{"compound": "CaLa2O4", "space_group": "Cmce", "method": "DFT-HSE06", "Nv*K* for holes (HSE06)": 0.8, "HSE06 hole effective mass along the lightest direction [mₑ]": 1.61, "HSE06-calculated hole mass mh along the highest-mass direction [mₑ]": 2.25, "min[E_VB1(k) − E_VB2(k)] for the top two valence bands near the VBM (HSE06) [eV]": 0.17, "assured hole complexity factor calculated with the HSE06 hybrid functional": 0.8, "assured m*_DOS,h (HSE06) [mₑ]": 1.71}
{"compound": "TlGe3SbTe5", "space_group": "R3m", "method": "r²SCAN+rVV10", "r2SCAN-BTE phonon thermal conductivity at 300 K, maximised over all directions [W/m·K]": 1.06}
{"compound": "ErMnAl", "space_group": "Imma", "system": "(121) surface", "method": "DFT-r2SCAN", "surface energy σ [J/m²]": 1.43}
{"compound": "In3VO6", "space_group": "Ia-3, #206", "method": "derived from Berry phases for the Born charges (r²SCAN+U)", "maximum principal-axis Born charge Z* for V [e]": 3.83}
{"compound": "MgNiIr", "space_group": "P4322, #95", "method": "DFT-r2SCAN", "calculated density [g cm⁻³]": 10.56, "decomposition energy ΔEd (compound minus competing phases) [meV atom⁻¹]": -17, "atomisation energy per atom [eV per atom]": 4.80, "DOS at EF [per eV per atom]": 0.50}
{"compound": "Nd3TaO7", "space_group": "Cmcm", "method": "BSE on r²SCAN", "linear dichroism at the O 1s absorption edge [Mb]": 1.95, "Bethe-Salpeter exciton binding energy Eb of the first O 1s absorption peak [eV]": 1.3}
{"compound": "9R-BaGeO3", "space_group": "R-3m, #166", "system": "temperature: 300", "method": "DFT-PBEsol", "largest eigenvalue of the κl tensor at 300 K (Peierls–Boltzmann equation, DFT-PBEsol) [W/m·K]": 3.58, "average κL at 300 K without isotope scattering (PBEsol, phonon BTE) [W/m·K]": 3.50, "PBEsol-BTE ratio of four-phonon to total scattering for heat-transporting modes at T = 300 K [%]": 11.8, "thermal-conductivity-weighted median phonon mean free path Λ50 at 300 K (Boltzmann transport, PBEsol) [nm]": 17.1, "lattice thermal conductivity along the a axis at 300 K from the Boltzmann transport equation with the PBEsol functional [W/m·K]": 3.58, "lattice thermal conductivity along the b axis at 300 K from the Boltzmann transport equation with PBEsol [W/m·K]": 3.58}
{"compound": "Hf6N5", "space_group": "C2/m", "method": "DFT-PBEsol", "net magnetic moment μ [μB/atom]": 0.00}